Computed values

tetragonal Pt₈In₂As in P4/mmm was studied in DFT-r2SCAN, where its electrons per atom (filled shells, As 4s) equals 1.6, its band centre from the Fermi level (filled shells, As 4s) equals -12.82 eV, its electrons per atom (filled shells, As 4p) equals 3.5 and its band centre from the Fermi level (filled shells, As 4p) equals -5.62 eV.
Within DFT-r2SCAN, YPtAuGa2 in P4/nmm is found to have an electrons per atom (filled shells, Y 4d) of 1.9, a band centre from the Fermi level (filled shells, Y 4d) of -2.49 eV, an electrons per atom (filled shells, Pt 5d) of 8.9, a band centre from the Fermi level (filled shells, Pt 5d) of -3.79 eV, an electrons per atom (filled shells, Au 5d) of 9.6 and a band centre from the Fermi level (filled shells, Au 5d) of -5.09 eV.
orthorhombic Ba₃O in Cmme was studied in r2SCAN+rVV10, where its electrons per atom (filled shells, Ba 5p) equals 5.9, its band centre from the Fermi level (filled shells, Ba 5p) equals -14.40 eV, its electrons per atom (filled shells, O 2p) equals 5.2 and its band centre from the Fermi level (filled shells, O 2p) equals -3.76 eV.
Within r2SCAN+rVV10, monoclinic C₂₈H₂₆N₂O₄Ti in C2 is found to have an electrons per atom (filled shells, N 2p) of 3.9, a band centre from the valence band top (filled shells, N 2p) of -3.88 eV, an electrons per atom (filled shells, H 1s) of 0.7, a band centre from the valence band top (filled shells, H 1s) of -5.95 eV, an electrons per atom (filled shells, Ti 3d) of 2.3 and a band centre from the valence band top (filled shells, Ti 3d) of -2.73 eV.
tetragonal BiRhIrO₆ in P4₂nm was studied in DFT-r2SCAN, where its electrons per atom (filled shells, Ir 5d) equals 6.5, its band centre from the Fermi level (filled shells, Ir 5d) equals -4.04 eV, its electrons per atom (filled shells, O 2p) equals 4.9 and its band centre from the Fermi level (filled shells, O 2p) equals -4.49 eV.
Ti5VCo4 in P4/mmm was studied in DFT-r2SCAN, where its electrons per atom (filled shells, Ti 3d) equals 3.0, its band centre from the Fermi level (filled shells, Ti 3d) equals -2.06 eV, its electrons per atom (filled shells, V 3d) equals 4.0, its band centre from the Fermi level (filled shells, V 3d) equals -1.20 eV, its electrons per atom (filled shells, Co 3d) equals 7.8 and its band centre from the Fermi level (filled shells, Co 3d) equals -2.56 eV.
Within DFT-r2SCAN, trigonal CsPbScF₆ in P312 is found to have an electrons per atom (filled shells, Cs 5p) of 6.0, a band centre from the valence band top (filled shells, Cs 5p) of -5.30 eV, an electrons per atom (filled shells, Pb 6s) of 1.9, a band centre from the valence band top (filled shells, Pb 6s) of -4.20 eV, an electrons per atom (filled shells, Pb 6p) of 0.6 and a band centre from the valence band top (filled shells, Pb 6p) of -3.09 eV.
rhombohedral CaPd₆Al₁₂ in R3̄m was studied in DFT-r2SCAN, where its electrons per atom (filled shells, Pd 4d) equals 9.3, its band centre from the Fermi level (filled shells, Pd 4d) equals -4.43 eV, its electrons per atom (filled shells, Al 3p) equals 2.2 and its band centre from the Fermi level (filled shells, Al 3p) equals -3.71 eV.
Y2PdPt3In2 in P3m1 was studied in DFT-r2SCAN, where its electrons per atom (filled shells, Y 4d) equals 2.0, its band centre from the Fermi level (filled shells, Y 4d) equals -2.77 eV, its electrons per atom (filled shells, Pd 4d) equals 9.3, its band centre from the Fermi level (filled shells, Pd 4d) equals -3.10 eV, its electrons per atom (filled shells, Pt 5d) equals 9.0 and its band centre from the Fermi level (filled shells, Pt 5d) equals -3.25 eV.
hexagonal Y₆CuBi₂ in P6̄2m was studied in r2SCAN+rVV10, where its electrons per atom (filled shells, Bi 6p) equals 3.8 and its band centre from the Fermi level (filled shells, Bi 6p) equals -3.16 eV.
monoclinic C₁₄H₁₅BrO₃ in P2₁ was studied in r2SCAN+rVV10, where its electrons per atom (filled shells, Br 4p) equals 5.1 and its band centre from the valence band top (filled shells, Br 4p) equals -1.35 eV.
Within DFT-r2SCAN, rhombohedral Rh₃Cu₅ in R3̄m is found to have an electrons per atom (filled shells, Rh 4d) of 8.4, a band centre from the Fermi level (filled shells, Rh 4d) of -2.65 eV, an electrons per atom (filled shells, Cu 3d) of 9.7 and a band centre from the Fermi level (filled shells, Cu 3d) of -2.74 eV.
Within DFT-r2SCAN, monoclinic Sr₂CuAg₂ in C2/m is found to have an electrons per atom (filled shells, Cu 3d) of 9.9, a band centre from the Fermi level (filled shells, Cu 3d) of -2.65 eV, an electrons per atom (filled shells, Ag 4d) of 9.9 and a band centre from the Fermi level (filled shells, Ag 4d) of -5.09 eV.
rhombohedral SrPbAc₂O₆ in R3 was studied in DFT-r2SCAN, where its electrons per atom (filled shells, Ac 5f) equals 0.4, its band centre from the valence band top (filled shells, Ac 5f) equals -1.32 eV, its electrons per atom (filled shells, O 2p) equals 4.9 and its band centre from the valence band top (filled shells, O 2p) equals -1.23 eV.
orthorhombic Ba₁₂Au₅In in Immm was studied in DFT-r2SCAN, where its electrons per atom (filled shells, Ba 5p) equals 6.0, its band centre from the Fermi level (filled shells, Ba 5p) equals -14.45 eV, its electrons per atom (filled shells, Au 5d) equals 9.8, its band centre from the Fermi level (filled shells, Au 5d) equals -4.54 eV, its electrons per atom (filled shells, In 5s) equals 1.7 and its band centre from the Fermi level (filled shells, In 5s) equals -4.76 eV.
orthorhombic Sc₄NiGe₃ in Pmm2 was studied in DFT-r2SCAN, where its electrons per atom (filled shells, Ge 4p) equals 3.2 and its band centre from the Fermi level (filled shells, Ge 4p) equals -2.92 eV.
rhombohedral Rb₂NaPu₃O₁₂ in R3̄m was studied in r2SCAN+U, where its electrons per atom (filled shells, O 2p) equals 4.4 and its band centre from the valence band top (filled shells, O 2p) equals -2.31 eV.
Within r2SCAN+U, triclinic Cr₂Ti₃Sb(PO₄)₆ in P1 is found to have an electrons per atom (filled shells, Sb 5p) of 1.3, a band centre from the valence band top (filled shells, Sb 5p) of -6.67 eV, an electrons per atom (filled shells, P 3p) of 1.0, a band centre from the valence band top (filled shells, P 3p) of -7.44 eV, an electrons per atom (filled shells, O 2p) of 5.0 and a band centre from the valence band top (filled shells, O 2p) of -5.21 eV.
Within r2SCAN+rVV10, monoclinic Ba₆AgN₃ in P2₁/m is found to have an electrons per atom (filled shells, Ag 4d) of 9.9, a band centre from the Fermi level (filled shells, Ag 4d) of -5.15 eV, an electrons per atom (filled shells, Ba 5p) of 5.9, a band centre from the Fermi level (filled shells, Ba 5p) of -13.84 eV, an electrons per atom (filled shells, N 2p) of 4.7 and a band centre from the Fermi level (filled shells, N 2p) of -1.95 eV.
Within DFT-r2SCAN, tetragonal Ca₂Pd₄GeP₃ in P4̄m2 is found to have an electrons per atom (filled shells, Pd 4d) of 9.3, a band centre from the Fermi level (filled shells, Pd 4d) of -3.78 eV, an electrons per atom (filled shells, Ge 4s) of 1.6, a band centre from the Fermi level (filled shells, Ge 4s) of -8.43 eV, an electrons per atom (filled shells, Ge 4p) of 2.8 and a band centre from the Fermi level (filled shells, Ge 4p) of -3.63 eV.
Within DFT-r2SCAN, trigonal TiMnGaC in P3̄m1 is found to have an electrons per atom (filled shells, Ga 4p) of 2.3, a band centre from the Fermi level (filled shells, Ga 4p) of -3.17 eV, an electrons per atom (filled shells, C 2p) of 3.4 and a band centre from the Fermi level (filled shells, C 2p) of -4.36 eV.
triclinic CuFeCr₂O₇ in P1 was studied in r2SCAN+U, where its electrons per atom (filled shells, Cu 3d) equals 9.2, its band centre from the valence band top (filled shells, Cu 3d) equals -3.94 eV, its electrons per atom (filled shells, Fe 3d) equals 5.6, its band centre from the valence band top (filled shells, Fe 3d) equals -6.52 eV, its electrons per atom (filled shells, Cr 3d) equals 3.9 and its band centre from the valence band top (filled shells, Cr 3d) equals -4.20 eV.
tetragonal Sr₂Cu₃SnGe₄ in P4̄m2 was studied in DFT-r2SCAN, where its electrons per atom (filled shells, Ge 4s) equals 1.6, its band centre from the Fermi level (filled shells, Ge 4s) equals -8.56 eV, its electrons per atom (filled shells, Ge 4p) equals 3.3 and its band centre from the Fermi level (filled shells, Ge 4p) equals -3.02 eV.
Within r2SCAN+rVV10, triclinic C₁₆H₁₃N₃O₄ in P1̄ is found to have an electrons per atom (filled shells, C 2p) of 2.6, a band centre from the valence band top (filled shells, C 2p) of -5.31 eV, an electrons per atom (filled shells, H 1s) of 0.6, a band centre from the valence band top (filled shells, H 1s) of -5.90 eV, an electrons per atom (filled shells, O 2p) of 4.3 and a band centre from the valence band top (filled shells, O 2p) of -4.35 eV.